DFT results

According to DD-PBE0 on HSE06 geometries, S on O's site next to Zr on Hf's site in monoclinic HfO2 [P21/c] (charge -1, spin 1/2, on the O site with 3 Hf at a mean 2.08 Å, about C1 symmetry, nucleus: Hf with 6 O at 2.04 to 2.34 Å and 1 S at 2.37 Å, 4.47 Å from the atom with the most spin) (remark: hardly checked against measurements for such a metal; the isotropic part lacks core polarization) has an isotropic hyperfine coupling constant of ¹⁷⁷Hf of 8.08 MHz and a ¹⁷⁷Hf dipolar HFC A_dip (A∥ = A_iso + 2A_dip) of 0.44 MHz.